Simulation summary

CaO [P63/mmc] | r2SCAN meta-GGA | E_form: -3.12 eV atom⁻¹; vs expt.: CaO (cubic, Fm-3m): formation enthalpy = -635.1 kJ/mol (298 K)
AsH₄Cl₂P [P1, No. 1] | r2SCAN+D4 | E_form: -0.25 eV atom⁻¹
Na5OsO6 [C2/m] | r2SCAN meta-GGA | E_form: -1.62 eV atom⁻¹
CoMn₂H₇ [R3̄m, No. 166] | r2SCAN meta-GGA | E_form: -0.07 eV atom⁻¹
Sn₂Rh [I4/mcm, No. 140] | r2SCAN meta-GGA | E_form: -0.36 eV atom⁻¹
Ag₂PS₃ (silver hexathiohypodiphosphate) [C2/m, No. 12] | r2SCANh | E_form: -0.25 eV atom⁻¹
Rb2CuMnBr6 [P4/mnc] | r2SCAN+U+rVV10 | E_form: -1.31 eV atom⁻¹
HgBrF [Pnma] | r2SCAN meta-GGA | E_form: -1.08 eV atom⁻¹
Cs2Ag2TiTe4 [C222] | DFT (PBE) | E_form: -0.75 eV atom⁻¹
W₃B₈ [Fmmm, No. 69] | r2SCAN meta-GGA | E_form: -0.22 eV atom⁻¹
AcPO4 [P6222] | r2SCAN meta-GGA | E_form: -3.29 eV atom⁻¹
VSc₃H₈ [Pm3̄m, No. 221] | r2SCAN meta-GGA | E_form: -0.62 eV atom⁻¹